First-principles data

wurtzite GaN, Cd(Ga)–Mg(Ga), charge 0, spin 1, about Cs symmetry, nucleus: N with 3 Ga at 1.95 to 1.96 Å and 1 Cd at 2.21 Å, 3.61 Å from the atom with the most spin | DFT-HSE06 | isotropic ¹⁴N hyperfine coupling a: 8.18 MHz | axial ¹⁴N hyperfine coupling b (A∥ = a + 2b): 11.4 MHz | quadrupole coupling eQVzz/h of ¹⁴N: 3.26 MHz | field-gradient asymmetry η: 0.10 | net spin on the atom (in its Voronoi cell): 0.481 electrons | net s spin on the atom (in its PAW sphere): 0.012 electrons
h-BN [P63/mmc], Mg(B)–O(N), at the measured lattice, charge -1, spin 1/2, about Cs symmetry, nucleus: N with 3 B at 1.45 to 1.50 Å, 4.05 Å from the atom with the most spin, mean of 2 alike | PBEsol on HSE06 geometries | isotropic ¹⁴N hyperfine coupling a: 1.44 MHz | axial ¹⁴N hyperfine coupling b (A∥ = a + 2b): 0.17 MHz | quadrupole coupling eQVzz/h of ¹⁴N: 0.37 MHz | net spin on the atom (in its Voronoi cell): 0.003 electrons
2H-AlN, B(Al)–Li(Al), charge -1, spin 1/2, about C1 symmetry, nucleus: N with 1 B at 1.60 Å and 2 Al at 1.95 to 1.96 Å, with the most spin | r2SCAN on HSE06 geometries (remark: in a test radical the isotropic part was over 25% off the all-electron value) | isotropic ¹⁴N hyperfine coupling a: 49.7 MHz | axial ¹⁴N hyperfine coupling b (A∥ = a + 2b): 35.8 MHz